Simulation summary

When tetragonal copper cadmium germanium selenide is calculated with r²SCAN+rVV10, the E_form is -0.40 eV atom⁻¹.